rhombohedral NiLa2Ba2Te2O12 [R-3]
functional: r2SCAN+U
density: 6.76 g/cm3
E_hull (compound itself excluded from the hull): -7 meV per atom

orthorhombic AgRaO2Br [Cmcm]
functional: HSE06 hybrid DFT
calculated direct band gap: 2.99 eV